Formula & System & Theory & Remark & H$_{2}$(g)-referenced formation energy [eV] & Change in adsorption energy relative to the clean surface (positive = weaker binding) [eV] \\
\hline
H* on Si-terminated NbSi$_{2}$(10-12) pre-covered with 9.8 H nm⁻² & lateral cell area: 1.53 nm² & optB88-vdW//rev-vdW-DF2 & the same calculation in rev-vdW-DF2 missed its lab check on clean surfaces & -0.20 & 0.23 \\